DFT results

Ga3SbN4 (P3m1, #156) was studied in r2SCAN+SOC, where its total DOS at the Fermi energy equals 0.375 states/eV per atom.